Simulation summary

transition-state theory on rev-vdW-DF2//r2SCAN+rVV10 predicts that the etch step (*O)2Si(OH)2 + FNO(g) → (*O)2SiF(OH) + OH(NO)(g) (FNO replacing OH) on hydroxylated α-quartz SiO2(0001) surface with a geminal silanol density of 9.7 OH/nm² (surface area of 1.44 nm² per cell) (remark: r2SCAN+rVV10 missed its lab check on barriers; a lower path may exist) has a lg(r/s⁻¹) per free surface site at 25 °C, starting from the gas at a pressure of 1 Torr of -6.4, a lg(r/s⁻¹) per free surface site at 250 °C, starting from the gas at a pressure of 1 Torr of -3.5, a lg(r/s⁻¹) per free surface site at 600 °C, starting from the gas at a pressure of 1 Torr of -1.7, a log10 of the surface reaction rate constant in s⁻¹ at 25 °C, from the adsorbed state of 0.8 and a log10 of the surface reaction rate constant in s⁻¹ at 250 °C, from the adsorbed state of 4.9.

transition-state theory on rev-vdW-DF2//r2SCAN+rVV10 gives the reaction GeCl4(g) → GeCl3* + Cl* (dissociative adsorption) at two top atoms that surface each other across a trough (bare Si and bare Si) on otherwise H-passivated Si(110) surface (A = 1.25 nm² per surface cell) (remark: r2SCAN+rVV10 missed its lab check on barriers) a log rate (base 10, s⁻¹ per free site) with the gas at 1 Torr as the initial state, at 800 °C of 4.2 and a log rate (base 10, s⁻¹ per free site) with the gas at 1 Torr as the initial state, at 1000 °C of 4.0.